Compound & Space group & lab value & Theory & Remark & Result \\
\hline
AgBr$_6$Cs$_2$Sc & #225 & - & HSE06 & - & calculated smallest direct gap 4.339 eV \\
CaTe & #216 & CaTe (Fm-3m): cohesive energy 3.43 eV per atom (heats of formation) & AFQMC & - & cohesive energy 3.671 eV/atom \\
Na2Sc2S3Te & C2 & - & TASK & doubtful & hole mass (harmonic mean over directions) 2.028 m_e \\
NaAlS2 & R-3m & - & WC & - & calculated smallest direct gap 3.010 eV \\
Br$_3$SbSr$_3$ & #221 & - & r2SCAN & - & volume 38 Å³/atom \\
AsCaClSr & #160 & - & PBEsol & - & elastic constant C13 19.59 GPa; elastic constant C33 43.09 GPa; elastic constant C44 16.09 GPa; Poisson's ratio (Hill average) 0.274; longitudinal speed of sound in a polycrystal 3.977 km/s; transverse speed of sound in a polycrystal 2.220 km/s \\
1T-S$_2$Zr & #164 & - & rev-vdW-DF2 & - & volume 22 Å³/atom \\
CuMo$_2$Pt & #25 & - & PET-OMat-S (machine-learned potential) & without LO-TO splitting & highest zone-center phonon frequency 226 cm-1 \\